Calculated properties

Crystal; Space group; Theory; Bulk modulus B0 [GPa]
monoclinic Ce₄Mn₄O₁₁; Pm; r2SCAN+U; 121